Simulation summary

Hg3SnSe2Te2 (space group P4/mmm)
functional: AM05
remark: doubtful: it includes the strain energy of another functional's geometry
enthalpy of formation: -0.23 eV per atom

InPd<sub>4</sub>BiSb<sub>2</sub> (space group P1)
functional: GGA-PBEsol
enthalpy of formation: -0.43 eV per atom

Si<sub>3</sub>CoPt<sub>4</sub> (space group C2/m)
functional: GGA-PBEsol
enthalpy of formation: -0.47 eV per atom

Ga<sub>2</sub>AlP<sub>3</sub> (space group Cm), ordering with Cm symmetry, 39% of pairs unlike
functional: MS2
remark: doubtful: it includes the strain energy of another functional's geometry
enthalpy of formation: -0.52 eV per atom